DFT results

[HSE06+D3(BJ)] Hf2 S5 Se3 Ti2 [Pm, no. 6]: calculated width of the largest electronic gap close to EF = 0.474 eV, calculated energy separation between the highest filled and lowest empty states = 0.474 eV